DFT results

bare Ru(0001), (cyclopentadienyl)tris(dimethylamido)hafnium adsorbed on a full inhibitor layer of butylphosphonic acid (bound by BuPO3H2 → PC4H10O3* + ½ H2; 5.7 per nm²), 1.57 nm² cell, gas at 10 Pa
functional: transition-state theory on optB88-vdW//r²SCAN+rVV10
remark: not checked against measurements; the reference layer relaxed to a lower form; with estimated vibrations
base-10 logarithm of the equilibrium fractional coverage of the intact adsorbate at 250 °C, without reactions: -6.6

amorphous Si3N4 with 4.3 NH2 and 4.3 NH per nm², bis(ethylcyclopentadienyl)ruthenium adsorbed on a full inhibitor layer of dichlorodimethylsilane (bound by SiMe2Cl2 + H* → SiC2H6Cl* + HCl; 2.6 per nm²), less one molecule per cell,, 1.16 nm² cell, gas at 10 Pa
functional: transition-state theory on HSE06-D3(BJ)//r²SCAN+rVV10
remark: not checked against measurements; one patch of a glass that a learned potential made; the slab has a lower form; with estimated vibrations
base-10 logarithm of the equilibrium fractional coverage of the intact adsorbate at 250 °C, without reactions: -5.5

amorphous TiO2 with 4.1 OH per nm², tetrakis(tert-butoxo)hafnium adsorbed, 1.46 nm² cell, gas at 10 Pa
functional: transition-state theory on rev-vdW-DF2//r²SCAN+rVV10
remark: not checked against measurements; crowded by its periodic images; one patch of a glass that a learned potential made
base-10 logarithm of the equilibrium fractional coverage of the intact adsorbate at 250 °C, without reactions: -0.2

amorphous SiO2 with 4.1 OH per nm², TaCl5 adsorbed on a full inhibitor layer of (dimethylamino)trimethylsilane (bound by SiMe3(NMe2) + H* → SiC3H9* + C2H7N; 2.8 per nm²), less one molecule per cell,, 1.45 nm² cell, gas at 10 Pa
functional: transition-state theory on optB88-vdW//r²SCAN+rVV10
remark: not checked against measurements; one patch of a glass that a learned potential made; the slab has a lower form; with estimated vibrations
base-10 logarithm of the equilibrium fractional coverage of the intact adsorbate at 400 °C, without reactions: -6.7

clean tungsten (110) surface, tetrakis(tert-butoxo)hafnium adsorbed on a full inhibitor layer of butanal (bound by butanal → C4H7O* + ½ H2; 4.0 per nm²), cell footprint 1.48 nm², gas pressure set to 10 Pa
functional: transition-state theory on optB88-vdW//r²SCAN+rVV10
remark: not checked against measurements; with estimated vibrations
base-10 logarithm of the equilibrium fractional coverage of the intact adsorbate at 250 °C, without reactions: -7.8

Cu2O(100) with 5.6 bridging OH/nm² (model of native copper oxide), H2 adsorbed on a full inhibitor layer of ethanol (bound by EtOH + OH* → C2H5O* + H2O; 5.6 per nm²), cell footprint 1.43 nm², gas pressure set to 10 Pa
functional: transition-state theory on HSE06-D3(BJ)//r²SCAN+rVV10
remark: r2SCAN+rVV10 missed its lab check on layers' densities and losses
base-10 logarithm of the equilibrium fractional coverage of the intact adsorbate at 250 °C, without reactions: -6.7

Si(100)-(2×1), with one H on each dimer atom, dicarbonyl(methylcyclopentadienyl)(nitrosyl)molybdenum adsorbed, 1.18 nm² cell, gas at 10 Pa
functional: transition-state theory on ωB97M-V//r²SCAN+rVV10
remark: not checked against measurements
base-10 logarithm of the equilibrium fractional coverage of the intact adsorbate at 250 °C, without reactions: -7.8

non-crystalline Al2O3 with 7.2 surface OH groups per square nanometer, tetrakis(dimethylamido)hafnium adsorbed on a full inhibitor layer of bis(dimethylamino)dimethylsilane (bound by SiMe2(NMe2)2 + H* → SiC4H12N* + C2H7N; 1.8 per nm²), less one molecule per cell,, cell footprint 1.11 nm², gas pressure set to 10 Pa
functional: transition-state theory on HSE06-D3(BJ)//r²SCAN+rVV10
remark: not checked against measurements; crowded by its periodic images; one patch of a glass that a learned potential made; the slab has a lower form; with estimated vibrations
base-10 logarithm of the equilibrium fractional coverage of the intact adsorbate at 250 °C, without reactions: -4.2

clean (100) surface of TiN, MoF6 adsorbed on a full inhibitor layer of acetic acid (bound by AcOH → C2H3O2* + ½ H2; 5.6 per nm²), less one molecule per cell,, cell footprint 1.78 nm², gas pressure set to 10 Pa
functional: transition-state theory on r²SCAN+rVV10
remark: not checked against measurements; with estimated vibrations
base-10 logarithm of the equilibrium fractional coverage of the intact adsorbate at 400 °C, without reactions: 0.0

bare Mo(110), H2O adsorbed on a full inhibitor layer of acetic acid (bound by AcOH → C2H3O* + O* + ½ H2; 3.9 per nm²), 1.54 nm² cell, gas at 10 Pa
functional: transition-state theory on optB88-vdW//r²SCAN+rVV10
remark: r2SCAN+rVV10 missed its lab check on layers' densities and losses
base-10 logarithm of the equilibrium fractional coverage of the intact adsorbate at 250 °C, without reactions: -6.6

clean copper (111) surface, trichloro(propyl)silane adsorbed, cell footprint 0.88 nm², gas pressure set to 10 Pa
functional: transition-state theory on rev-vdW-DF2//r²SCAN+rVV10
remark: this method missed its lab check on desorption
base-10 logarithm of the equilibrium fractional coverage of the intact adsorbate at 250 °C, without reactions: -8.2

clean cobalt (0001) surface, MoO2Cl2 adsorbed on a full inhibitor layer of acetic acid (bound by AcOH → C2H3O2* + ½ H2; 6.8 per nm²), less one molecule per cell,, cell footprint 1.47 nm², gas pressure set to 10 Pa
functional: transition-state theory on rev-vdW-DF2//r²SCAN+rVV10
remark: not checked against measurements; the inhibitors move aside, over an unknown barrier; with estimated vibrations
base-10 logarithm of the equilibrium fractional coverage of the intact adsorbate at 400 °C, without reactions: -4.7